{"compound": "HfSn2SiO8", "space_group": "C2/m", "method": "DFT (PBE)", "harmonic mean of the directional hole effective masses [m_e]": 1.735}